DFT results

Calculations on EuAgTeF (P4/nmm) with DFT-PBEsol yield a softest optical mode frequency at q = 0 (negative if unstable) of 52.91 cm-1.
Calculations on Ca$_4$CuO$_5$ (I4/m) with hybrid DFT (HSE06) yield a total magnetic moment per atom of 0.10 μ_B/atom.